HSE gives Zn6SnSiNF in F-43m a min. optical phonon freq. at Γ (imag. as negative) of -141.1 cm⁻¹.
PET-OMat-S+D3(BJ) (machine-learned potential) gives MgMn$_{4}$SeTe$_{4}$ in R3m, No. 160 a min. optical phonon freq. at Γ (imag. as negative) of 16.12 cm⁻¹.